DFT-HSE06 run on hexagonal La2O3, H-Ge pair (H_i–Ge_La) (remark: the host may rearrange around Ge_La–H_i(-2); some electrons of Ge_La–H_i(-3) may be the host's own; the host may rearrange around Ge_La–H_i(-3)) finished: E(-3/-2) - E_VBM = 5.25 eV, E_CBM - E(-3/-2) = 0.06 eV